Simulation summary

## Ho4Pd3AgAs4 in Pm, monoclinic
r2SCAN meta-GGA results
remark: 4f moments left out
net magnetization: 0.0 μB per atom